DFT results

compound  space group  method  E_f [eV/atom]
ScLaSe2O2  Aea2  MACE-MPA-0 (machine-learned potential)  -2.53
Nb2S3O  Pm  rVV10  -1.46